Q: What does RPBE + harmonic transition-state theory on rescaled rev-vdW-DF2 geometries and vibrations give for near-surface diffusion of atomic F into the Mo(100) slab (1.3 F atoms/nm², from its most stable site on the surface to that up to 2.15 Å deep) (remark: not checked against measurements)?
A: The log10 k (k in s⁻¹) at 200 °C is -49.7, the log10 k (k in s⁻¹) at 300 °C is -39.0 and the log10 k (k in s⁻¹) at 400 °C is -31.4.

Task: estimate the rev-vdW-DF2 + harmonic transition-state theory result for N outdiffusion at Rh(211) (stepped surface) (1.4 N atoms/nm², from its most stable site 2.15 to 4.3 Å deep to that up to 2.15 Å deep) (remark: this method missed its lab check).
Answer: log10 k (k in s⁻¹) at 200 °C 0.0, log10 k (k in s⁻¹) at 300 °C 2.2 and log10 k (k in s⁻¹) at 400 °C 3.8

Task: estimate the transition-state theory on r²SCAN+rVV10 result for the reaction Zn-O + HF → Zn-F + H-O of one molecule with one Zn-O bond in vitreous Zn2SiO4 (at one 2.05 Å bond picked as typical, with the attacked Zn bonded to 4 O, and the leaving O to 1 Si and 2 Zn at angles of 104° and 116° to the bond) (remark: not checked against measurements; a learned potential made the glass; other bonds change too; the search is unsure in glasses with a metal; rough, as the saddle's unstable mode wasn't resolved; no tunnelling or back reaction).
Answer: base-10 logarithm of the unimolecular rate constant in s⁻¹ for reaction of the pre-reactive complex at 400 °C 4.3, log10 per-bond rate (s⁻¹, equilibrated with 1 bar of gas, 400 °C) -1.0, base-10 logarithm of the unimolecular rate constant in s⁻¹ for reaction of the pre-reactive complex at 900 °C 7.9 and log10 per-bond rate (s⁻¹, equilibrated with 1 bar of gas, 900 °C) 1.7

Task: estimate the transition-state theory on r²SCAN+rVV10 result for the reaction Ta-N + H2S → Ta-SH + H-N of one molecule with one Ta-N bond in amorphous Ta3N5 (at one 2.09 Å bond picked as typical, with the attacked Ta bonded to 5 N, and the leaving N to 4 Ta at angles of 97°, 99° and 148° to the bond) (remark: not checked against measurements; a learned potential made the glass; other bonds change too; the search is unsure in glasses with a metal; the attacked bond doesn't fully break; no tunnelling or back reaction).
Answer: base-10 logarithm of the unimolecular rate constant in s⁻¹ for reaction of the pre-reactive complex at 400 °C 10.9, log10 per-bond rate (s⁻¹, equilibrated with 1 bar of gas, 400 °C) -10.1, base-10 logarithm of the unimolecular rate constant in s⁻¹ for reaction of the pre-reactive complex at 900 °C 11.9 and log10 per-bond rate (s⁻¹, equilibrated with 1 bar of gas, 900 °C) -3.7

Q: What does r²SCAN+rVV10 + harmonic transition-state theory on rescaled rev-vdW-DF2 geometries and vibrations give for inward diffusion of S at the Al-terminated Al3Ta(110) surface (1.4 S atoms/nm², from its most stable site on the surface to that 2.15 to 5 Å deep) (remark: not checked against measurements; the saddle leads to a state with a displaced host atom)?
A: The log10 k (k in s⁻¹) at 200 °C is -59.2, the log10 k (k in s⁻¹) at 300 °C is -46.6 and the log10 k (k in s⁻¹) at 400 °C is -37.8.

Task: estimate the BEEF-vdW + harmonic transition-state theory on rescaled rev-vdW-DF2 geometries and vibrations result for inward diffusion of O at the Si-terminated NbSi2(10-12) surface (1.0 O atoms/nm², from its most stable site on the surface to that up to 2.15 Å deep) (remark: not checked against measurements; the saddle leads to a state with a displaced host atom).
Answer: log10 k (k in s⁻¹) at 200 °C -10.4, log10 k (k in s⁻¹) at 300 °C -6.3 and log10 k (k in s⁻¹) at 400 °C -3.5

Q: What does rev-vdW-DF2 + harmonic transition-state theory give for near-surface diffusion of atomic S into the Cu(100) slab (1.7 S atoms/nm², from its most stable site on the surface to that 2.15 to 4.3 Å deep) (remark: not checked against measurements; the saddle leads to a state with a displaced host atom)?
A: The log10 k (k in s⁻¹) at 200 °C is -32.8, the log10 k (k in s⁻¹) at 300 °C is -24.9 and the log10 k (k in s⁻¹) at 400 °C is -19.3.

Q: What does transition-state theory on r²SCAN+rVV10 give for the reaction Sn-O + H2O → Sn-OH + H-O of one molecule with one Sn-O bond in amorphous SnO2 (at one 1.97 Å bond picked for a low product, with the attacked Sn bonded to 5 O, and the leaving O to 2 Sn at an angle of 142° to the bond) (remark: not checked against measurements; a learned potential made the glass; other bonds change too; may be several orders of magnitude too high; the search is unsure in glasses with a metal; the attacked bond doesn't fully break; no tunnelling or back reaction)?
A: The base-10 logarithm of the unimolecular rate constant in s⁻¹ for reaction of the pre-reactive complex at 25 °C is 7.1 and the log10 per-bond rate (s⁻¹, equilibrated with 1 bar of gas, 25 °C) is 7.1.

Task: estimate the transition-state theory on r²SCAN+rVV10 result for the reaction Ga-O + NH3 → Ga-NH2 + H-O of one molecule with one Ga-O bond in vitreous InGaZnO4 (at one 1.85 Å bond picked for a low product, with the attacked Ga bonded to 5 O, and the leaving O to 1 Ga and 2 In at angles of 97° and 150° to the bond) (remark: not checked against measurements; a learned potential made the glass; other bonds change too; may be several orders of magnitude too high; the search is unsure in glasses with a metal; includes the molecule's move from another atom, where it may react more easily; the attacked bond doesn't fully break; no tunnelling or back reaction).
Answer: base-10 logarithm of the unimolecular rate constant in s⁻¹ for reaction of the pre-reactive complex at 25 °C -10.4

Q: What does transition-state theory on r²SCAN+rVV10 give for the reaction Si-H + HCl → Si-Cl + H2 of one molecule with one Si-H bond in a-SiCN:H with 21 at.% H (modeled as Si46N32C26H28) (at one 1.5 Å bond picked as typical, with the attacked Si bonded to H at 1.50, C at 1.78, C at 1.82 and C at 1.97 Å, and the leaving H to 1 Si) (remark: not checked against measurements; the glass is a bond-switching model; other bonds change too; this glass's gap and easiest reactions may be those of defects; no tunnelling or back reaction)?
A: The base-10 logarithm of the unimolecular rate constant in s⁻¹ for reaction of the pre-reactive complex at 400 °C is 1.9, the log10 per-bond rate (s⁻¹, equilibrated with 1 bar of gas, 400 °C) is -1.2, the base-10 logarithm of the unimolecular rate constant in s⁻¹ for reaction of the pre-reactive complex at 900 °C is 6.4 and the log10 per-bond rate (s⁻¹, equilibrated with 1 bar of gas, 900 °C) is 2.0.

Q: What does r²SCAN+rVV10 + harmonic transition-state theory on rescaled rev-vdW-DF2 geometries and vibrations give for inward diffusion of N at the Nb(110) surface (1.6 N atoms/nm², from its most stable site up to 2.15 Å deep to that 2.15 to 4.3 Å deep) (remark: the same calculation in rev-vdW-DF2 missed its lab check)?
A: The log10 k (k in s⁻¹) at 200 °C is -4.0, the log10 k (k in s⁻¹) at 300 °C is -1.0 and the log10 k (k in s⁻¹) at 400 °C is 1.1.

Task: estimate the BEEF-vdW + harmonic transition-state theory on rescaled rev-vdW-DF2 geometries and vibrations result for outward diffusion of S at the Si-terminated C49-TiSi2(021) surface (axes a < c < b, 1.2 S atoms/nm², from its most stable site 2.37 to 4.73 Å deep to that up to 2.37 Å deep) (remark: not checked against measurements; the real surface would probably be partly covered by its own adatoms; metastable, as a structure with a displaced host atom lies over 1 eV lower).
Answer: log10 k (k in s⁻¹) at 200 °C 2.4, log10 k (k in s⁻¹) at 300 °C 4.3 and log10 k (k in s⁻¹) at 400 °C 5.6